The (001) surface of ditantalum pentoxide (C2/m, monoclinic) (3.4 Å film) was studied in LDA, where its surface energy per unit area equals 1.07 J/m2.
The (11-20) surface of hexagonal cadmium(II) telluride (P6<sub>3</sub>mc, hexagonal) (4.6 Å film) was studied in PBEsol, where its mean NN distance equals 2.728 angstrom, its z<sub>max</sub> − z<sub>min</sub> of the slab's atomic positions equals 2.782 angstrom and its shortest interatomic distance d<sub>min</sub> equals 2.728 angstrom.